Simulation summary

Task: estimate the r2SCAN meta-GGA result for hexagonal CCrHf (P6̄2m, No. 189).
Answer: real permittivity ε′ at 633 nm 15 and imaginary part of the dielectric constant at a wavelength of 633 nm 32

Task: estimate the r2SCAN+rVV10 result for Cs3Sm2TbTe6 (C2/m).
Answer: electron effective mass for density of states calculations 1.2 m₀, effective density of states in the conduction band at 300 K 3.3e+19 per cm³, gap to the next-higher conduction band 0.28 eV, hole effective mass mp* 0.53 m₀, hole density-of-states effective mass 1.1 m₀ and VB effective density of states at 300 K 2.8e+19 per cm³

Task: estimate the r2SCAN shifted to the HSE06 gap result for monoclinic Nb₃O₂₄P₆Sb (Pc, No. 7).
Answer: absorption threshold for vertical transitions at α = 1 μm⁻¹ 2.96 eV, computed E_onset − Eg 0.05 eV, absorption threshold for vertical transitions at α = 10 μm⁻¹ 3.44 eV, optical absorption coefficient for vertical transitions at a wavelength of 589 nm 0.00 per μm and ideal solar cell efficiency for a 0.5 μm thick absorber with direct absorption only 4.7 %

Q: What does r2SCAN meta-GGA give for LaRu2As2 (I4/mmm)?
A: The mean atoms-in-molecules (AIM) charge on La is 1.58 e, the mean atoms-in-molecules (AIM) charge on Ru is -0.31 e and the mean atoms-in-molecules (AIM) charge on As is -0.47 e.